First-principles data

| compound | symmetry | theory | remark | heat of formation [eV per atom] |
|---|---|---|---|---|
| Hf1 Se6 Ti1 Zr1 | P312, no. 149 | r2SCAN+D3(BJ) | - | -1.46 |
| In6 P1 Sb5 | Pmm2, no. 25 | DFT-PBEsol | - | -0.08 |
| Ga6 Hf1 Y1 | P4/mmm, no. 123 | SOGGA | - | -0.54 |
| Ca3 In1 N1 | Pm-3m, no. 221 | DFT-PBEsol | - | -0.71 |
| Cs3NbSe3Te | R3m | DFT-PBEsol | - | -1.04 |
| TiZr3Ga2 | Fmm2 | DFT (r2SCAN) | - | -0.47 |
| Ag1 Cu1 Ir1 | P4/nmm, no. 129 | OFR2 | doubtful: it includes the strain energy of another functional's geometry | 0.25 |
| Ag1 Cd1 Cu1 | I4mm, no. 107 | DFT (LDA) | - | 0.03 |
| W2Ta2Si7Ge | I4mm | PET-MAD-S 1.6 (machine-learned potential) | - | -0.30 |
| Ge1 Mg2 N4 Sn1 | I-4, no. 82 | DFT-PBEsol | - | -0.53 |
| Be2 Cd2 Se1 Te3 | Fmm2, no. 42 | DFT-PBEsol | - | -0.37 |
| Cr2 Sn1 | I4/mmm, no. 139 | mBEEF | - | 0.43 |
| Au3 Nb1 | P6₃/mmc, no. 194 | PET-OMat-S (machine-learned potential) | - | 0.01 |
| Sn4SiGe5 | Cm | PET-OMat-S (machine-learned potential) | - | 0.06 |
| Ba2GaSbO6 | Fm-3m | WC | - | -2.29 |
| Cd1 I4 V1 | C2/m, no. 12 | DFT (LDA) | doubtful: it includes the strain energy of another functional's geometry | -0.75 |
| C1 Ge2 Si4 Sn1 | Cm, no. 8 | DFT (r2SCAN) | - | 0.41 |
| Cl4 O4 Sc1 V3 | Fmm2, no. 42 | MS1 | doubtful: it includes the strain energy of another functional's geometry | -2.40 |
| ordered GeS₁.₅Te₀.₅ | P3m1, no. 156 | hybrid DFT (HSE06) | doubtful: it includes the strain energy of another functional's geometry | -0.08 |
| Nb2 Pt1 V1 | P4₂/mmc, no. 131 | PET-OMat-S (machine-learned potential) | - | -0.35 |
| Cs1 Na2 Rb1 S2 | P4mm, no. 99 | DFT-PBEsol | - | -1.10 |
| ordered InAs₀.₈P₀.₂ | Imm2, no. 44 | SCAN+rVV10 | - | -0.30 |
| C6 Mo1 Nb1 Si4 | Pmm2, no. 25 | MS1 | - | 0.09 |
| K1 Rh1 Se2 | R-3m, no. 166 | RPA@r2SCAN | - | -0.84 |